DFT results

With DFT-HSE06, we obtain for Zr2MnNa2Se6 in C2/m, No. 12 a computed direct gap E_g^dir of 1.64 eV.

With r²SCAN+U, we obtain for Tl2CdCoF6 in P2/m a computed direct gap E_g^dir of 3.06 eV and a computed E_g (with SOC) of 2.87 eV.